| Compound | Symmetry | Theory | Result |
|---|---|---|---|
| Gd$_2$Zr$_2$O$_7$ pyrochlore | - | r²SCAN, for its lowest face | surface energy 1.01 J/m² |
| Sc2HfN3 | P-3m1 | r²SCAN, for its lowest face | surface energy 1.52 J/m²; work function 2.02 eV |